When CoMg4O5 [Immm] is calculated with rigid-ion Morse (force field), the bulk modulus is 167 GPa.